Calculated properties

formula; space group; case; theory; remark; result
gaseous SO3; -; name: sulfur trioxide; ωB97M-V without VV10//ωB97X-D3(BJ); not checked against measurements; mean electronic polarisability at zero frequency 4.18 Å3
a-Al2O3 with a surface OH coverage of 7.2 per nm²; -; "reaction O-H* + Mo(MeCp)(CO)2(NO) → O-Mo(CO)2(NO)* + MeCpH (Mo(MeCp)(CO)2(NO) = dicarbonyl(methylcyclopentadienyl)(nitrosyl)molybdenum) at a full inhibitor layer of (dimethylamino)trimethylsilane (bound by SiMe3(NMe2) + H* → SiC3H9* + C2H7N; 2.7 per nm²), less one molecule per cell,, 1.11 nm² surface unit cell"; r²SCAN+rVV10; "an unconfirmed saddle; one patch of a glass that a learned potential made; the slab has a lower form"; "TS bond length of the reacting H–C pair 1.25 angstrom; TS bond length of the reacting Mo–O pair 2.04 angstrom; TS bond length of the reacting O–H pair 1.43 angstrom; smallest of 5 reacting Mo–C interatomic distances at the saddle point 2.61 angstrom; longest reacting Mo–C bond distance in the transition-state structure, of 5 3.30 angstrom"
amorphous SiO2 surface with 4.1 OH nm⁻²; -; etch step (*O)3Si(OH) + HF(g) + H2O(g) → (*O)3SiF + H2O(g) + H2O(g) (HF replacing OH, with H2O as the proton's relay), four-coordinate silicon site, initial bond distances to oxygen 1.60, 1.63, 1.64 and 1.64 Å, 1.45 nm² cell; transition-state theory on ωB97M-V//r²SCAN+rVV10 with a CCSD(T) cluster correction; "r2SCAN+rVV10 missed its lab check on barriers; one patch of a glass that a learned potential made; one site of one small amorphous model; the products lie above the transition state; the surface is metastable, as it has a lower form"; "log10 of the kinetic constant in s⁻¹ for the adsorbed molecule passing over the barrier at 25 °C -2.4; log10 of the kinetic constant in s⁻¹ for the adsorbed molecule passing over the barrier at 250 °C 3.8; log10 of the kinetic constant in s⁻¹ for the adsorbed molecule passing over the barrier at 600 °C 7.2"
Lu5Ir2; C2/c; r2SCAN-optimized geometry with lattice parameters b < c < a; r²SCAN with spin–orbit coupling; -; ρ×λ figure of merit (constant mean free path, from the isotropic average of the conductivity tensor) 43.3 ×10⁻¹⁶ Ω m²
NiSi; Pnma; off-center substitutional B at the Ni site; PBEsol; not checked against measurements; "defect formation energy relative to the lowest-energy B site at the Ni-rich limit where a native defect becomes spontaneous 2.99 eV; defect formation energy relative to the lowest-energy B site at the Si-rich limit where a native defect becomes spontaneous 0.00 eV; formation energy above that of the most favorable B site, for chemical potentials at the middle of their allowed range 0.93 eV"
beta-Si3N4; -; Va_N–Mg_Si, 3-coordinate N site, mean N–Si bond length 1.74 Å, spin-only moments 1 μB (charge -2) and 0 μB (charge -3); r2SCAN; "the pair isn't bound at some charges; such values missed their lab check"; "energy released on relaxing charge state -2 from the equilibrium geometry of charge state -3 to its own 0.78 eV; Huang-Rhys parameter for charge state -2, from the relaxed geometry of charge state -3 13; effective harmonic phonon energy of the q = -2 potential energy curve in the -2/-3 configuration coordinate diagram 50 meV; energy released on relaxing charge state -3 from the equilibrium geometry of charge state -2 to its own 0.77 eV; Huang-Rhys parameter for charge state -3, from the relaxed geometry of charge state -2 12; effective harmonic phonon energy of the q = -3 potential energy curve in the -2/-3 configuration coordinate diagram 52 meV"
free pair of neutral rubidium and ruthenium atoms; -; lowest electronic state obtained, classical binary collision, repulsive part of the potential only, ruthenium on rubidium at rest, incident energy in the lab frame; scalar-relativistic r²SCAN; not checked against measurements; "cross-section for nuclear stopping at an energy of 218 eV 506 eV Å²; cross-section for nuclear stopping at an energy of 655 eV 981 eV Å²; cross-section for nuclear stopping at an energy of 2183 eV 1820 eV Å²; cross-section for nuclear stopping at an energy of 6548 eV 2840 eV Å²"
the reaction Ir(Me-amd)(CO)2* → Ir(Me-amd)(CO)* + CO* on Al/Ir-terminated IrAl(110); -; Me-amd: N,N'-dimethylacetamidinate; optB88-vdW//rev-vdW-DF2; the same calculation in rev-vdW-DF2 missed its lab check; "forward barrier E_a,fwd, referenced to the adsorbed reactant 0.44 eV; E_a,app (from the gas-phase reactant) -2.60 eV"
dissociation of adsorbed CHOH into adsorbed CH and OH on the Si-terminated Mo3Si(110) surface; -; -; harmonic transition-state theory on r²SCAN+rVV10//rev-vdW-DF2; the same calculation in rev-vdW-DF2 missed its lab check on barriers; "log10 of the forward rate coefficient in s⁻¹ at 200 °C 8.8; log10 of the forward rate coefficient in s⁻¹ at 300 °C 9.6; log10 of the forward rate coefficient in s⁻¹ at 400 °C 10.2; log10 of the reverse rate coefficient in s⁻¹ per surface site at 300 °C, for unit coverages of the reacting species -0.9"
In-Ga-Zn oxide (amorphous, 2:1:3 metal atomic ratio); -; "O atom (neighbours Zn at 2.03 Å (which has 4 O), In at 2.08 Å (4 O), In at 2.25 Å (4 O), In at 2.31 Å (6 O); 2.71 Å from the defect) at an O vacancy (charge +1; the missing O was bonded to 2 In, 1 Ga and 1 Zn; nearest metals In at 1.9 Å, Zn at 2.2 Å, Ga at 2.3 Å, In at 2.8 Å and Zn at 3.7 Å)"; LAK on r²SCAN geometries; "a learned potential made the glass; this form is never the stable one in HSE06"; "s-projected atomic spin population (PAW sphere) 0.007 electrons; n_p↑ − n_p↓ within the atomic PAW sphere 0.064 electrons"
HfO2; -; recoiling O atom, monoclinic baddeleyite structure, axes a < b < c, β = 99°, bonded to 4 Hf, 192-atom cell at 0 K, kicked along [-1 0.34 0.28], 20° from pointing at a bonded neighbour, on a line that passes 0.7 Å from the Hf atom 2.0 Å ahead, one trajectory after a recoil of 29.7 eV; r2SCAN; not checked against measurements; excess energy of the relaxed damaged cell over the undamaged cell 4.91 eV
antipolar Pbca phase of HfO2 with La and Nb substituted on 6.25% and 6.25% of the cation sites, respectively; -; cell and ions relaxed to zero stress, single Hf28La2Nb2O64 SQS cell; LDA; not checked against measurements; "smallest pseudocubic lattice constant 4.988 angstrom; intermediate edge length of the pseudocubic cell 5.036 angstrom; maximum pseudocubic lattice parameter 5.194 angstrom"
AlN(0001), with NH2 on three in four of the top Al atoms and NH3 on the rest; -; "Cl atom (bonded to B; accepting 2 H bonds from N; one of 3 alike) of intact adsorbed BCl3, coverage 1.00 per nm²"; HSE06 ΔSCF on r²SCAN+rVV10 geometries; "its lab check passed, but had no case like this; the slab has an unscreened polarization field; the slab's own field lowers the top's lines by roughly 0.55 eV against the substrate's"; Cl 2p3/2 core-electron binding energy (CEBE) from the adsorbate-free substrate's vacuum level on a scale anchored to one measured line 202.98 eV
Hf3Ni2Si3; Cmcm; structure optimized with r2SCAN, axes chosen so that c > b > a; HSE06 + Boltzmann transport with a constant mean free path; the same calculation in r2SCAN missed its lab check; "ordinary low-field Hall coefficient R_H for B ∥ a at 295 K (negative for electrons) -1.11 ×10⁻¹⁰ m³/C; ordinary R_H at 295 K (H ∥ b, low-field limit, negative if electron-like) 0.494 ×10⁻¹⁰ m³/C; ordinary weak-field Hall coefficient at 295 K with the field along the c axis (negative for electron-like carriers) 8.47 ×10⁻¹⁰ m³/C; directional mean of the ordinary Hall coefficient for ω_cτ ≪ 1 at 295 K (R_H < 0 for electrons) 2.62 ×10⁻¹⁰ m³/C"
Σ43 (335)[1-10] symmetric tilt grain boundary in diamond-cubic C; -; -; PBEsol; not checked against measurements; W_sep (work of separation) 8.52 J m-2
perovskite (SrTiO3)_4 containing 1 substitutional Zr at Ti positions; -; (001) layer biaxially strained by +3%, P1 space group; r²SCAN+rVV10; "not checked against measurements; for one orientation of the dopants; its symmetry isn't settled"; "effective coordination number (ECN) of zirconium 5.9; max. Zr displacement from ideal site 0.11 angstrom; ⟨Ti–X⟩ bond length 1.934 angstrom; shortest Ti–ligand distance 1.847 angstrom; effective coordination number (ECN) of titanium 5.1; max. Ti displacement from ideal site 0.24 angstrom"